Compound; Symmetry; Theory; V/N [Å³ per atom]
monoclinic Pd2Cs4Te3Se; Pm, #6; r2SCAN meta-GGA; 37